DFT results

gaseous SbEtCl2, name: dichloro(ethyl)antimony
functional: r2SCAN-D4//ωB97X-D3(BJ)
remark: not checked against measurements
ionization energy without geometry relaxation: 9.15 eV
adiabatic ionization energy: 8.83 eV
electron affinity E(optimized neutral) − E(optimized anion): 1.65 eV
first VDE of the corresponding monoanion: 3.16 eV

solid Ta(C5H10N)5 (C5H10N has SMILES C1CC[N-]CC1), 4 formula units per primitive cell of the P21/c molecular crystal
functional: r2SCAN+rVV10//rev-vdW-DF2
remark: the same calculation in rev-vdW-DF2 missed its lab check on differences between like compounds
E_sub (no ZPE or thermal corrections): 155.0 kJ/mol
sublimation enthalpy at 298 K, estimated as the static lattice energy magnitude minus 2RT: 150.1 kJ/mol

oxygen vacancy near the interface of silicon (001) with HfSiO4, 5.7 Å into the amorphous HfSiO4 from interface 2, the lower (001) face of Si against HfSiO4, at a site bonded to 2 Si, Fermi level at the VBM of Si, against O2 molecules
functional: HSE06
remark: one site in one model; not converged with the cell's size; a lower structure may be missing; not checked against measurements
E_form(q = +2): 5.06 eV

B2* -> 2 B* on Si-terminated CoSi2(111)
functional: rev-vdW-DF2
remark: this method missed its lab check; the saddle has no imaginary mode on a rigid slab; the barrier may be too low, as DFT didn't follow the whole path
barrier height from the adsorbed reactant to the transition state: 1.63 eV

gas-phase ion-pair formation e⁻ + AlH3(SMe2) → AlH2(SMe2)⁺ + H⁻ + e⁻
functional: CCSD(T)//ωB97X-D3(BJ)
remark: not checked against measurements
reaction threshold energy from thermochemistry at 0 K: 8.45 eV

β-Si3N4(0001) with 6.0 NH2 and 6.0 NH per nm², etch step (*N)2(*NH)Si(CH3) + H2O(g) → (*N)2Si(CH3)(OH)···*NH2 (H2O adding across the Si-N back bond (to *NH)), 1.50 nm² cell
functional: HSE06-D3(BJ)//r2SCAN+rVV10
calculated thin-slab bandgap (before the etch step, surface states included): 4.18 eV
pre-reaction highest occupied energy level of the slab with respect to vacuum: -4.92 eV
pre-reaction lowest unoccupied energy level of the slab with respect to vacuum: -0.74 eV
calculated electronic band gap of the thin slab in the transition structure, with surface states included: 4.34 eV
calculated band gap of the thin slab with adsorbed products, including surface states: 4.27 eV

calcium difluoride in Fm-3m, No. 225, point defect Na_i
functional: r²SCAN
Na–F nearest-neighbour bond length for charge +1: 2.29 Å

isolated slab with 3 metal-atom layers built from bulk non-polar Pbcn HfO2 in the (011) orientation, pristine surface, indexed using lattice parameters 4.9, 5.7 and 5.2 Å
functional: r2SCAN+rVV10
remark: not checked against measurements
bulk energy difference ΔE, parent phase minus monoclinic (P21/c) phase: 120.4 meV per cation

product complex of the gas-phase silylation Ir(EtCp)(cod) + SiH4 → Ir(SiH3)(cod) + EtCpH, singlet; EtCpH: 1-ethylcyclopentadiene, cod: 1,5-cyclooctadiene
functional: ωB97X-D3(BJ)
H–C distance (bond formed in the reaction): 1.10 Å
H-C MBO (bond formed on reaction): 0.95

β-gallia, point defect Nb_Ga, 4i site, CN = 6 (O), mean d = 2.00 Å
functional: DD-RSH-CAM
Nb–O nearest-neighbour bond length for charge +2: 1.89 Å
off-centre displacement of the Nb atom at charge +2: 0.08 Å
Nb–O nearest-neighbour bond length for charge +1: 1.96 Å
off-centre displacement of the Nb atom at charge +1: 0.02 Å
Nb–O nearest-neighbour bond length for charge 0: 2.05 Å
off-centre displacement of the Nb atom at charge 0: 0.03 Å

C2H4 adsorbed on bare RuAl(110), coverage 1.00 per nm², intact
functional: r2SCAN+rVV10
Q_Bader(adsorbate), net: -0.46 e
work function change upon adsorption: -0.36 eV

lone copper (Cu) atom on free-standing pristine monolayer h-BN, lattice stretched 6% in both in-plane directions, relaxed adsorption geometry
functional: r2SCAN+rVV10
remark: this method missed its lab check
out-of-plane distance from the centre plane of the sheet: 2.04 Å

Br/Mo(110) with 4.8 Br atoms nm⁻² adsorbed on the originally clean surface, 0.84 nm² supercell
functional: r2SCAN+rVV10
remark: this method missed its lab check on level shifts
electron work function: 4.42 eV
work function change relative to the unmodified surface: -0.24 eV

SiH3* on Ni-terminated δ-Ni2Si(100) (b < a < c), supercell area of 1.05 nm²
functional: rev-vdW-DF2
remark: at best metastable in rev-vdW-DF2
work function of the adsorbate-covered surface at 6.7 per nm²: 4.92 eV
mean net charge per adsorbate from Bader analysis, coverage 6.7 per nm²: 0.16 e

α-cristobalite SiO2(101) with a single-silanol density of 4.9 nm⁻², band of the bend of OH bonded to Mo (one mode per cell) at the reacting site after the step O-MoCl4* + H2O + H2O → O-MoCl3(OH)* + HCl + H2O (earlier: MoCl5 binds at O-H and loses Cl as HCl), 1.6 nm² surface cell
functional: r2SCAN+rVV10
remark: such values missed their lab check in r2SCAN+rVV10; the product may have lower forms
harmonic wavenumber: 857 cm^-1
vibrational wavenumber in the harmonic approximation with hydrogen exchanged for deuterium: 629 cm^-1

gaseous MoCl5
functional: ωB97M-V//PBE0-D3(BJ)
multiplicity (2S + 1) of the ground state: 2